First-principles data

* CsAu₃Te₂ (P3̄m1): HSE06 lattice constant a 6.750 Å, lattice constant c 5.871 Å, density 7.018 g/cm³, mean distance to the nearest neighbour 2.848 Å
* CaMg₂Sb₂ (P3̄m1), P = 2 GPa: PBEsol lattice constant a 4.586 Å, lattice constant c 7.327 Å, density 4.135 g/cm³, mean distance to the nearest neighbour 2.884 Å, shortest distance from Mg to its first shell of neighbours 2.811 Å, longest distance from Mg to its first shell of neighbours 2.880 Å [measured: CaMg2Sb2 (Al2CaSi2 type, P-3m1) at ambient pressure: a = 4.66, c = 7.58 Å (X-ray diffraction), density 3.95 g/cm³ (direct density measurement)]
* AgCu4Sn (F-43m): r²SCAN lattice constant a 6.978 Å, density 9.396 g/cm³, mean distance to the nearest neighbour 2.605 Å
* OsRuFe₂P₈ (C2/m): HSE06 lattice constant a 9.979 Å, lattice constant b 5.606 Å, lattice constant c 7.606 Å, density 6.706 g/cm³, mean distance to the nearest neighbour 2.249 Å, β of the conventional cell 130.8 °